Computed values

* beryllium phosphide BeP₂ (space group C2/c), Li atom occupying a P lattice site (Li_P) (site 4 of 5), 1 in 32: DD-RSH-CAM calculated maximum bandgap in the neighbourhood of the Fermi energy 1.104 eV, calculated electronic gap between occupied and empty levels 1.104 eV
* Pb₆S₅Se (space group Pmmm), Sb atom occupying a S lattice site (Sb_S) (site 3 of 3), 1 in 10: HSE calculated maximum bandgap in the neighbourhood of the Fermi energy 0.258 eV, calculated electronic gap between occupied and empty levels 0.000 eV
* F₂Hg₃S₂ (space group I2₁3), O atom occupying a F lattice site (O_F), 6.25% O: PBEsol+D3 calculated maximum bandgap in the neighbourhood of the Fermi energy 1.415 eV, calculated electronic gap between occupied and empty levels 0.000 eV
* GeHf₂O₈Ti (space group P2/m): WC calculated maximum bandgap in the neighbourhood of the Fermi energy 2.043 eV, calculated electronic gap between occupied and empty levels 2.043 eV
* ordered Mg₀.₆Hg₀.₄Se (space group I4̄m2), P atom occupying a Se lattice site (P_Se) (next to 4 Hg), 1 in 25: GGA-PBEsol calculated maximum bandgap in the neighbourhood of the Fermi energy 0.564 eV, calculated electronic gap between occupied and empty levels 0.000 eV
* GeLi₂PbS₃Se (space group Cm): GW (G0W0 from r²SCAN) calculated maximum bandgap in the neighbourhood of the Fermi energy 2.910 eV, calculated electronic gap between occupied and empty levels 2.910 eV
* copper indium gallium selenide CuInGa₄Se₈ (space group P4̄2m), Cl atom occupying a Se lattice site (Cl_Se) (next to 1 Cu and 2 Ga), 1 in 16: HSE calculated maximum bandgap in the neighbourhood of the Fermi energy 1.068 eV, calculated electronic gap between occupied and empty levels 0.000 eV
* CdGa₂Se₂Te₂ (space group C2), Bi atom occupying a Te lattice site (Bi_Te), 1 in 10: revM11 calculated maximum bandgap in the neighbourhood of the Fermi energy 5.286 eV, calculated electronic gap between occupied and empty levels 5.286 eV, net spin magnetic moment per cell 1 μ_B, largest local magnetic moment (spin contribution) 0.382 μ_B
* HfZrTiS6, Cl substituting for S (next to 2 Hf and 1 Zr) in a sheet, 5.56% Cl: r²SCAN calculated maximum bandgap in the neighbourhood of the Fermi energy 1.054 eV, calculated electronic gap between occupied and empty levels 0.000 eV
* Y2ScAlO6 (space group R-3): revM11 calculated maximum bandgap in the neighbourhood of the Fermi energy 11.92 eV, calculated electronic gap between occupied and empty levels 11.92 eV
* potassium technetium chloride KTcCl₃ (space group Cc), neutral Cl self-interstitial (Clᵢ), 40-atom cell: r²SCAN50 (remark: doubtful) calculated maximum bandgap in the neighbourhood of the Fermi energy 5.154 eV
* indium gallium aluminum nitride In₃Ga₃Al₂N₈ (space group C222), Hg atom occupying an Al lattice site (Hg_Al), 1 in 4: HSE calculated maximum bandgap in the neighbourhood of the Fermi energy 1.484 eV, calculated electronic gap between occupied and empty levels 0.000 eV
* BIn₃N₄ (space group P6₃mc): HISS calculated maximum bandgap in the neighbourhood of the Fermi energy 1.952 eV, calculated electronic gap between occupied and empty levels 1.952 eV
* Rb2K2OBr2 (space group I4/mmm): r²SCAN calculated maximum bandgap in the neighbourhood of the Fermi energy 1.331 eV, calculated electronic gap between occupied and empty levels 1.331 eV
* MgSSe₂Zn₂ (space group I4̄m2), neutral Se vacancy (V_Se), 54-atom cell: HSE calculated maximum bandgap in the neighbourhood of the Fermi energy 2.006 eV, calculated electronic gap between occupied and empty levels 2.006 eV
* β-H₃RbSi: HISS calculated maximum bandgap in the neighbourhood of the Fermi energy 3.072 eV, calculated electronic gap between occupied and empty levels 3.072 eV